First-principles data

crystal & system & theory & remark & surface-normal component of the infrared intensity per cell [km/mol] \\
\hline
(2×1)-reconstructed Si(100) surface with each dimer atom capped by a single H & band of the bend of SiH bonded to three Si (10 modes per cell) at the reacting site before the step Si-H* + MoCl5 → Si-MoCl4* + HCl, simulation cell of 1.2 nm² & r²SCAN+rVV10 & not checked against measurements; this method's intensities are noisy on Si and Ge, and weak ones by twofold or more & 3.2 \\
OSiMe3/OH-terminated a-SiO$_2$ (2.1 and 2.1 groups/nm², respectively) & band of the antisymmetric Si-O stretch of O bonded to two Si (the highest in wavenumber of 3 such; one mode per cell), simulation cell of 1.5 nm² & PBEsol & not checked against measurements; one small patch, and a learned potential made the glass & 330 \\